(10$\bar{2}$) SbAs$_3$Se$_6$ surface in P2$_1$/m, monoclinic by band alignment (HSE06, as a correction to r2SCAN+rVV10) → limiting margin for splitting neutral water by HSE06 at the most stable face -0.22 eV